1. Tl3CdLi8 [Cm]: DFT (r2SCAN) states at the Fermi level per eV per atom of its element (Cd 4d) 0.007, states at the Fermi level per eV per atom of its element (Tl 6s) 0.046, states at the Fermi level per eV per atom of its element (Tl 6p) 0.82
2. Ga3AgLa [I-4m2]: DFT (r2SCAN) states at the Fermi level per eV per atom of its element (La 5d) 0.47, states at the Fermi level per eV per atom of its element (La 4f) 0.079, states at the Fermi level per eV per atom of its element (Ag 4d) 0.052, states at the Fermi level per eV per atom of its element (Ga 4s) 0.020, states at the Fermi level per eV per atom of its element (Ga 4p) 0.20
3. BiIrY [F-43m]: r²SCAN+rVV10 states at the Fermi level per eV per atom of its element (Y 4d) 0.84, states at the Fermi level per eV per atom of its element (Ir 5d) 0.81, states at the Fermi level per eV per atom of its element (Bi 6s) 0.021, states at the Fermi level per eV per atom of its element (Bi 6p) 0.68
4. ZrNbTe3 [C2/m]: r²SCAN+rVV10 states at the Fermi level per eV per atom of its element (Zr 4d) 0.45, states at the Fermi level per eV per atom of its element (Nb 4d) 0.47, states at the Fermi level per eV per atom of its element (Te 5s) 0.007, states at the Fermi level per eV per atom of its element (Te 5p) 0.13
5. PdNbTaTi [F-43m]: DFT (r2SCAN) states at the Fermi level per eV per atom of its element (Ti 3d) 0.49, states at the Fermi level per eV per atom of its element (Ta 5d) 0.42, states at the Fermi level per eV per atom of its element (Nb 4d) 0.37, states at the Fermi level per eV per atom of its element (Pd 4d) 0.28
6. Ta10Ga6C [P-31m]: DFT (r2SCAN) states at the Fermi level per eV per atom of its element (Ta 5d) 0.78, states at the Fermi level per eV per atom of its element (Ga 4s) 0.010, states at the Fermi level per eV per atom of its element (Ga 4p) 0.11, states at the Fermi level per eV per atom of its element (C 2p) 0.033
7. PdRhMg4La2 [Amm2]: DFT (r2SCAN) states at the Fermi level per eV per atom of its element (La 5d) 1.08, states at the Fermi level per eV per atom of its element (La 4f) 0.11, states at the Fermi level per eV per atom of its element (Rh 4d) 0.34, states at the Fermi level per eV per atom of its element (Pd 4d) 0.11
8. ZnAu2Ag [Imm2]: DFT (r2SCAN) states at the Fermi level per eV per atom of its element (Ag 4d) 0.053, states at the Fermi level per eV per atom of its element (Au 5d) 0.066, states at the Fermi level per eV per atom of its element (Zn 3d) 0.005